PtCu3 (Pm-3m), at 12 GPa by PET-OMAD-S (machine-learned potential) -> atomic volume 11.6 A^3/atom